Calculated properties

| Crystal | Space group | System | Functional | Remark | Result |
|---|---|---|---|---|---|
| In8Sn3 | C2/m | - | PET-OMAD-S (machine-learned potential) | - | Voigt–Reuss–Hill shear modulus 5.32 GPa; VRH Young's modulus 15.33 GPa; Poisson's ratio (Voigt–Reuss–Hill average) 0.441; longitudinal sound speed in the polycrystalline material 2.599 km/s; S-wave velocity of the polycrystalline material 0.846 km/s; ΘD (elastic) 96.92 K |
| TiNb2Pb | P42/mmc | - | PET-OMat-S (machine-learned potential) | doubtful: the cell is unstable against strain in DFT | Voigt–Reuss–Hill shear modulus 16.59 GPa; VRH Young's modulus 47.67 GPa; second-order elastic constant C11 177.6 GPa; second-order elastic constant C12 118.7 GPa; second-order elastic constant C13 87.44 GPa; second-order elastic constant C33 186.0 GPa |
| BeSiSb2 | Amm2 | - | r²SCAN | - | Voigt–Reuss–Hill shear modulus 38.79 GPa; VRH Young's modulus 95.77 GPa; Poisson's ratio (Voigt–Reuss–Hill average) 0.234; longitudinal sound speed in the polycrystalline material 4.872 km/s; S-wave velocity of the polycrystalline material 2.869 km/s; ΘD (elastic) 325.0 K |
| AgHg2InS4 | Pmn2_1 | - | MACE-MPA-0+D3(BJ) (machine-learned potential) | - | Voigt–Reuss–Hill shear modulus 10.69 GPa; VRH Young's modulus 30.04 GPa; Poisson's ratio (Voigt–Reuss–Hill average) 0.405; longitudinal sound speed in the polycrystalline material 3.295 km/s; S-wave velocity of the polycrystalline material 1.316 km/s; ΘD (elastic) 151.2 K |
| V3W4 | R-3 | - | PET-OMAD-S (machine-learned potential) | - | Voigt–Reuss–Hill shear modulus 74.49 GPa; VRH Young's modulus 202.8 GPa; second-order elastic constant C11 339.3 GPa; second-order elastic constant C12 191.8 GPa; second-order elastic constant C13 199.4 GPa; second-order elastic constant C33 334.2 GPa |
| Ni4Ag5 | I4/mmm | - | MACE-MPA-0 (machine-learned potential) | - | Voigt–Reuss–Hill shear modulus 44.20 GPa; VRH Young's modulus 117.2 GPa; second-order elastic constant C11 170.6 GPa; second-order elastic constant C12 58.34 GPa; second-order elastic constant C13 100.1 GPa; second-order elastic constant C33 157.2 GPa |
| BaSrMg5Hg5 | Pmmm | - | PET-OMat-S (machine-learned potential) | - | Voigt–Reuss–Hill shear modulus 10.78 GPa; VRH Young's modulus 29.21 GPa; Poisson's ratio (Voigt–Reuss–Hill average) 0.354; longitudinal sound speed in the polycrystalline material 2.614 km/s; S-wave velocity of the polycrystalline material 1.242 km/s; ΘD (elastic) 139.2 K |
| MgTi3Fe4 | R-3m | - | SevenNet-0 (machine-learned potential) | - | Voigt–Reuss–Hill shear modulus 33.87 GPa; VRH Young's modulus 94.47 GPa; second-order elastic constant C11 170.4 GPa; second-order elastic constant C12 108.5 GPa; second-order elastic constant C13 153.5 GPa; second-order elastic constant C33 281.2 GPa |
| CoAg6Al | P4/mmm | - | PET-OMat-S (machine-learned potential) | not the ground state | Voigt–Reuss–Hill shear modulus 27.38 GPa; VRH Young's modulus 75.03 GPa; second-order elastic constant C11 120.3 GPa; second-order elastic constant C12 81.00 GPa; second-order elastic constant C13 88.12 GPa; second-order elastic constant C33 109.8 GPa |
| K2Al2S3Te | C2 | - | PBEsol | - | Voigt–Reuss–Hill shear modulus 11.17 GPa; VRH Young's modulus 29.65 GPa; Poisson's ratio (Voigt–Reuss–Hill average) 0.328; longitudinal sound speed in the polycrystalline material 4.026 km/s; S-wave velocity of the polycrystalline material 2.039 km/s |
| Mg2AlTaO6 | R3 | on the lattice of Mg2ScTaO6 | r²SCAN | - | Voigt–Reuss–Hill shear modulus 65.70 GPa; VRH Young's modulus 166.6 GPa; second-order elastic constant C11 262.4 GPa; second-order elastic constant C12 81.75 GPa; second-order elastic constant C13 38.47 GPa |
| Co4PdAl5 | P4/mmm | - | PET-OMat-S (machine-learned potential) | - | Voigt–Reuss–Hill shear modulus 88.57 GPa; VRH Young's modulus 226.1 GPa; second-order elastic constant C11 273.8 GPa; second-order elastic constant C12 96.17 GPa; second-order elastic constant C13 139.9 GPa; second-order elastic constant C33 218.2 GPa |
| CoRu2Ni | P4/mmm | - | PET-OMat-S (machine-learned potential) | - | Voigt–Reuss–Hill shear modulus 120.0 GPa; VRH Young's modulus 308.2 GPa; second-order elastic constant C11 388.7 GPa; second-order elastic constant C12 138.6 GPa; second-order elastic constant C13 188.0 GPa; second-order elastic constant C33 331.7 GPa |
| Fe2Ru2Pt4Ni5 | Cm | - | PET-OMat-S (machine-learned potential) | - | Voigt–Reuss–Hill shear modulus 83.66 GPa; VRH Young's modulus 215.4 GPa; Poisson's ratio (Voigt–Reuss–Hill average) 0.287; longitudinal sound speed in the polycrystalline material 4.549 km/s; S-wave velocity of the polycrystalline material 2.485 km/s; ΘD (elastic) 350.1 K |
| MgNb2S4 | Imm2 | at 4 GPa | r²SCAN | - | Voigt–Reuss–Hill shear modulus 27.04 GPa; VRH Young's modulus 75.09 GPa; Poisson's ratio (Voigt–Reuss–Hill average) 0.389; longitudinal sound speed in the polycrystalline material 5.732 km/s; S-wave velocity of the polycrystalline material 2.447 km/s |
| InAl5P5Sb | Cm | - | GFN1-xTB (tight binding) | - | Voigt–Reuss–Hill shear modulus 31.21 GPa; VRH Young's modulus 81.56 GPa; Poisson's ratio (Voigt–Reuss–Hill average) 0.307; HV (empirical estimate) 4.712 GPa; longitudinal sound speed in the polycrystalline material 5.892 km/s; S-wave velocity of the polycrystalline material 3.110 km/s |
| MgLa2CoCd | P4/mmm | - | MACE-MPA-0 (machine-learned potential) | - | Voigt–Reuss–Hill shear modulus 17.11 GPa; VRH Young's modulus 44.73 GPa; second-order elastic constant C11 60.71 GPa; second-order elastic constant C12 27.18 GPa; second-order elastic constant C13 23.78 GPa; second-order elastic constant C33 78.71 GPa |
| Ir3Pd | Pmmn | - | PET-OMat-S (machine-learned potential) | - | Voigt–Reuss–Hill shear modulus 88.03 GPa; VRH Young's modulus 239.8 GPa; Poisson's ratio (Voigt–Reuss–Hill average) 0.362; longitudinal sound speed in the polycrystalline material 4.595 km/s; S-wave velocity of the polycrystalline material 2.137 km/s; ΘD (elastic) 292.4 K |
| EuMgBi2 | I4/mmm | - | PBEsol | - | Voigt–Reuss–Hill shear modulus 26.23 GPa; VRH Young's modulus 64.11 GPa; second-order elastic constant C11 80.66 GPa; second-order elastic constant C12 33.23 GPa; second-order elastic constant C13 23.63 GPa; second-order elastic constant C33 43.90 GPa |
| CoAgAl5 | R3m | - | PET-OMat-S (machine-learned potential) | - | Voigt–Reuss–Hill shear modulus 39.30 GPa; VRH Young's modulus 103.7 GPa; second-order elastic constant C11 137.1 GPa; second-order elastic constant C12 67.58 GPa; second-order elastic constant C13 71.16 GPa; second-order elastic constant C33 175.2 GPa |
| Ba2MnMoO6 | Fm-3m | - | r²SCAN | doubtful | Voigt–Reuss–Hill shear modulus 67.98 GPa; VRH Young's modulus 174.6 GPa; second-order elastic constant C11 205.8 GPa; second-order elastic constant C12 99.31 GPa; second-order elastic constant C44 80.03 GPa; Poisson's ratio (Voigt–Reuss–Hill average) 0.284 |
| Cd4ZnSeTe4 | I-4m2 | - | Stillinger-Weber (force field) | - | Voigt–Reuss–Hill shear modulus 21.51 GPa; VRH Young's modulus 55.92 GPa; second-order elastic constant C11 79.61 GPa; second-order elastic constant C12 26.52 GPa; second-order elastic constant C13 34.64 GPa; second-order elastic constant C33 68.68 GPa |
| Mg2SbN3 | C2/c | - | r²SCAN | - | Voigt–Reuss–Hill shear modulus 72.11 GPa; VRH Young's modulus 184.0 GPa; Poisson's ratio (Voigt–Reuss–Hill average) 0.276; longitudinal sound speed in the polycrystalline material 7.079 km/s; S-wave velocity of the polycrystalline material 3.941 km/s |
| Ti4Co2LiIn4 | P2/m | - | SevenNet-l3i5 (machine-learned potential) | - | Voigt–Reuss–Hill shear modulus 26.52 GPa; VRH Young's modulus 71.79 GPa; Poisson's ratio (Voigt–Reuss–Hill average) 0.353; longitudinal sound speed in the polycrystalline material 4.240 km/s; S-wave velocity of the polycrystalline material 2.019 km/s; ΘD (elastic) 258.0 K |